r2SCAN+rVV10 run on Ge₂NbF₉ (space group P3̄c1, no. 165), (011̄2) slab finished: specific surface energy = 0.19 J/m^2
r2SCAN+rVV10 run on Cs₂Pt₂In (space group R3̄m, no. 166), (0001) slab finished: work function φ = 2.01 eV
r²SCAN run on TiTaNbC₃ (space group Imm2, no. 44), H interstitial finished: change in total cell magnetisation on addition of one hydrogen atom = 0.00 μB
r2SCAN+rVV10 run on Na5TlC12(BH4)2 (space group P21/m) finished: magnetic moment = 0.00 μB/atom
r2SCAN+rVV10 run on TlCrS₂ (space group R3̄m, no. 166) (remark: the magnetic order is undecided) finished: largest atom-resolved magnetic moment = 2.82 μB, saturation magnetisation μ_0M_s = 0.43 T, energy change from FM to the most stable non-FM ordering = 2 meV per magnetic atom [measured: TlCrS2 (phase not stated): saturation moment per atom = 0.497 μB (powder, 3 K)]
HSE run on YHf₃N₅ (space group Cmcm, no. 63) finished: computed electronic band gap = 1.14 eV
the study of adsorption in HSE06 (starting from r2SCAN's structures) run on ThPdSn (space group F-43m), (100) surface, slab: large (remark: at this coverage) finished: CO adsorption energy (HSE06) = -1.20 eV
vdW-DF-cx run on CsNdTe₂ (space group P6₃/mmc, no. 194) (remark: 4f moments left out) finished: magnetic moment = 0.00 μB/atom
r2SCAN+U+rVV10 run on O3-NiO₂ finished: magnetic moment = 0.00 μB/atom
r2SCAN+rVV10 run on Cs₄AsO₃ (space group R3̄m, no. 166) (remark: the magnetic order is undecided) finished: largest atom-resolved magnetic moment = 0.01 μB, saturation magnetisation μ_0M_s = 0.02 T, absolute spin polarisation at the Fermi level = 64 %
r2SCAN+rVV10 run on Mg₃Nb₆O₁₁ (space group P3̄m1, no. 164) finished: mass per unit volume = 5.70 g cm⁻³, formation energy ΔEcp relative to the most competing phases = -10 meV per atom, energy of cohesion = 6.60 eV per atom
r2SCAN+U+rVV10 run on TlVO₃ (space group Pbcm, no. 57) finished: ΔEf = -1.95 eV per atom
r²SCAN run on ordered Ta₁.₅Nb₀.₅Si (space group Cmmm, no. 65), (112) slab finished: work function φ = 4.15 eV
r²SCAN run on Al₃BN₄ (space group Pmn2₁, no. 31) finished: computed minimum vertical gap between the valence and conduction bands = 5.28 eV
RPBE run on YNiZn₁₁ (space group C2/m, no. 12), (110) slab (remark: relaxed again to a volume 8% larger than its try's) finished: RPBE adsorption energy of N = 0.02 eV
r2SCAN+rVV10 run on ordered Hf₁.₅Zr₁.₅O₅Se (space group Pc, no. 7) finished: ΔEf = -3.43 eV per atom
HSE run on Ba2ZrS4 (space group I4/mmm) finished: computed minimum vertical gap between the valence and conduction bands = 1.48 eV, computed band-gap energy (incl. SOC) = 1.32 eV
HSE run on Sn₂GeO₆ (space group Pbcn, no. 60) finished: computed electronic band gap = 3.39 eV
HSEsol run on Li₂ZnGaAlS₅ (space group C2, no. 5) finished: mean atomic volume = 19.4 Å3/atom
r²SCAN run on Ga₃F₈ (space group I4/mmm, no. 139) finished: mean atomic volume = 17.3 Å3/atom
r²SCAN run on antifluorite Mg₂Ge (space group Fm3̄m, no. 225) finished: mass per unit volume = 3.12 g cm⁻³, formation energy ΔEcp relative to the most competing phases = -101 meV per atom, energy of cohesion = 2.79 eV per atom [measured: density = 3.08 g/cm³ (antifluorite)]
r2SCAN+rVV10 run on Hg₈GaGe₂AsTe₁₆ (space group P4̄, no. 81), (110) slab finished: specific surface energy = 0.38 J/m^2
HSE run on LiScTe2 (space group R-3m) finished: computed minimum vertical gap between the valence and conduction bands = 2.07 eV
HSE run on MnSc₂Se₂S₂ (space group Cm, no. 8) finished: computed minimum vertical gap between the valence and conduction bands = 1.77 eV